Task: estimate the ωB97M-V//ωB97X-D3(BJ) result for the breakup of free CHClI2⁻ (a cluster of weakly interacting fragments) into the CHClI⁻ anion and neutral I (remark: not checked against measurements).
Answer: 0 K dissociation energy 1.67 eV

Task: estimate the ωB97M-V//ωB97X-D3(BJ) result for the gas-phase dissociation AsPhCl2⁺ → AsPhCl⁺ + Cl (remark: not checked against measurements).
Answer: 0 K dissociation energy 1.67 eV

Q: What does ωB97M-V//ωB97X-D3(BJ) give for the gas-phase dissociation GeCl4(NMe3)⁺ (in loosely held pieces) → GeCl4 + NMe3⁺ (remark: not checked against measurements)?
A: The 0 K dissociation energy is 0.32 eV.

Task: estimate the ωB97M-V//ωB97X-D3(BJ) result for the gas-phase dissociation Ga(allyl)Me2⁺ → GaMe2 + allyl⁺ (remark: not checked against measurements).
Answer: 0 K dissociation energy 3.03 eV

Task: estimate the ωB97M-V//ωB97X-D3(BJ) result for the gas-phase dissociation HfCl3(NEtMe)⁻ → HfCl3 + NEtMe⁻ (remark: not checked against measurements).
Answer: 0 K dissociation energy 4.25 eV

Q: What does ωB97M-V//ωB97X-D3(BJ) give for the gas-phase dissociation Rh(Me-amd)⁻ → Rh + Me-amd⁻ (Me-amd: N,N'-dimethylacetamidinato) (remark: not checked against measurements; a ground state's spin is unsure; an atom's spin-orbit lowering may be too small)?
A: The 0 K dissociation energy is 1.59 eV.

Q: What does ωB97M-V//ωB97X-D3(BJ) give for the gas-phase dissociation SeMe(SMe)⁺ → Se(SMe) + CH3⁺ (remark: not checked against measurements)?
A: The 0 K dissociation energy is 4.17 eV.

Task: estimate the ωB97M-V//ωB97X-D3(BJ) result for the gas-phase dissociation Ge(CH2Ph)Cl3⁺ → Ge(CH2Ph)Cl2 + Cl⁺ (remark: not checked against measurements).
Answer: 0 K dissociation energy 8.24 eV